r2SCAN meta-GGA run on Σ13(510) boundary in molybdenum with sulfur atoms occupying interstices 1 and 2 finished: segregation energy per defect = -2.63 eV, excess volume V_ex = 1.08 angstrom